Calculated properties

Within LDA, a neutral Se-on-In antisite (next to 1 Se and 5 Te) in In4Ga3Te6Se [P-1] (28-atom cell) is found to have a density of states within about 0.4 eV of the Fermi level of 0.411 states/eV per atom.

Within PBEsol, a substitutional Co impurity at the Pd site (site 1 of 3) in La4Pd3Ag [No. 25] (1 out of 12) is found to have a density of states within about 0.4 eV of the Fermi level of 0.846 states/eV per atom.

A substitutional Zr impurity at the Y site (next to 3 As, 2 Bi and 1 Se) in Y4BiAs2Se [No. 10] (1 out of 16) was studied in PBEsol, where its density of states within about 0.4 eV of the Fermi level equals 0.306 states/eV per atom.

Within PBEsol, TlGeVCl6 [No. 149] is found to have a largest spin moment on one atom of 1.857 μB.

Within MACE-MPA-0 (machine-learned potential), a neutral Si vacancy (next to 2 Si, 2 Ti, 4 V and 3 Zr) in Zr3Ti3V4Si6 [Amm2] (32-atom cell, from the pure elements) is found to have a formation energy of 3.51 eV.

A two-dimensional crystal of SnPtS2Se2 [No. 12] (2-layer stack) was studied in LDA, where its cleavage energy equals 0.28 J/m².

Within rVV10, NbMoS3Se [No. 8] is found to have a magnetic moment of 0.04 μB per atom.

A neutral Mg vacancy in MgAuSb [I-4m2] (under -2% of biaxial strain in the (001) plane, 24-atom cell) was studied in r²SCAN+D3(BJ), where its density of states within about 0.4 eV of the Fermi level equals 0.161 states/eV per atom.